First-principles data

When SrO3 in Aea2, no. 41 is calculated with optB88-vdW, the mean electron effective mass is 1.47 electron masses.
When AlMgBa2BO6 in R3m, no. 160 is calculated with r²SCAN, the mean electron effective mass is 0.49 electron masses.
We ran r2SCAN+rVV10 on Sr4SeSBr4 in C2/m (remark: doubtful) and found that its mean electron effective mass is 0.74 electron masses.
We ran GGA-PBEsol on RbClF6 in R-3m, no. 166 (remark: doubtful) and found that its mean electron effective mass is 3.18 electron masses.
When HfZrTiO6 in P3m1 is calculated with DFT-LDA (remark: doubtful), the mean electron effective mass is 2.47 electron masses.
When SrBaNI in P-3m1 is calculated with GGA-PBEsol, the mean electron effective mass is 0.82 electron masses.
When ordered Al0.75Ga0.25Se2 in P1, no. 1 is calculated with r2SCAN+D3(BJ), the mean electron effective mass is 0.33 electron masses.
We ran WC on Bi2Ca2Ba in P-3m1, no. 164 and found that its mean electron effective mass is 0.48 electron masses.